Computed values

Compound; Space group; System; Theory; Result
ordered Mg0.125Zn0.875Se; F-43m; platinum atom occupying a magnesium lattice site, an ordered alloy; DFT-HSE06; "nearest-neighbor Pt-Se distance (charge state +1) 2.45 angstrom; Pt displacement from the ideal lattice site, charge state +1 0.02 angstrom; nearest-neighbor Pt-Se distance (charge state 0) 2.47 angstrom; Pt displacement from the ideal lattice site, charge state 0 0.21 angstrom; nearest-neighbor Pt-Se distance (charge state -1) 2.49 angstrom; Pt displacement from the ideal lattice site, charge state -1 0.14 angstrom"
alpha-bismuth(III) selenide; -; platinum interstitial; r2SCAN+rVV10; "nearest-neighbor Pt-Se distance (charge state +4) 2.56 angstrom; nearest-neighbor Pt-Se distance (charge state +3) 2.56 angstrom; nearest-neighbor Pt-Se distance (charge state 0) 2.39 angstrom"